DFT results

At the PBEsol level, LaYPt2 (Amm2) (+0.8% biaxial strain in the (001) plane) (remark: without LO-TO splitting) shows a top zone-centre optical mode of 155 cm^-1.
At the HSEsol level, LaGa6 (P4/mmm) shows an atomic volume of 20 Å³ per atom.
At the r²SCAN level, BaIr2O6 (P-31m) shows an atomic volume of 15 Å³ per atom.
At the r²SCAN level, Ta2Nb2Pt (Cm) (uniaxially strained by +2.4% along [010]) shows an atomic volume of 17 Å³ per atom.
At the r2SCAN+SOC level, Nb8AsP7 (Cmm2) (+0.8% biaxial strain parallel to (010)) shows a density of states within about 0.4 eV of the Fermi energy of 0.234 states/eV per atom, an energy difference ΔE with respect to the unstrained lattice of 2.043 meV/atom and a half-trace of the in-plane stress tensor (compression negative) of 2.466 GPa.
At the LDA level, NbPd2 (I4/mmm) shows a calculated VBM–CBM gap of 0.0 eV.
At the PBEsol level, AgTlS2 (P-4m2) shows an atomic volume of 25 Å³ per atom.
At the optB88-vdW level, Cu3Ag (I4/mmm) shows a density of states within about 0.2 eV of the Fermi energy of 0.290 states/eV per atom and an average electron speed at the Fermi level of 11.06 10⁵ m/s.
According to PET-MAD-S 1.6 (machine-learned potential), Zn2Hg4Se5Te (P3m1) (+3% biaxial strain in the (10-10) plane) (remark: without LO-TO splitting) has a top zone-centre optical mode of 208 cm^-1.
At the BLYP+D3(BJ) level, Cs2Na2HgSb2 (R-3m) (in the Cs2Na2HgAs2 lattice) (remark: without LO-TO splitting) shows a top zone-centre optical mode of 216 cm^-1.
According to PBEsol, Al4N3As (Pmm2) has a formation energy from the elements of -1.0 eV/atom.
According to r²SCAN, Ca2LaS3 (P-3m1) has a formation energy from the elements of -2.4 eV/atom.